1. hydroxylated monoclinic ZrO2 (-111) facet with 4.5 μ-OH groups per nm², surface Zr atom (bonded to 6 O, and to F of the adsorbate; 1.5 Å below the adsorbate-free surface's top heavy atom; one of 2 alike) beside intact adsorbed SiF4, surface concentration Γ = 0.75 nm⁻²: r2SCAN+rVV10 (remark: a bond of the surface opens) shortest bond length Zr-O 2.03 Å, longest bond length Zr-O 2.29 Å, bond length Zr-F (to the adsorbate) 2.38 Å